Calculated properties

| Formula | Symmetry | Method | Frequency of the lowest Γ-point optical mode (negative values denote imaginary frequencies) [1/cm] |
|---|---|---|---|
| CdHgS$_2$ | #160 | GGA-PBE | 32.93 |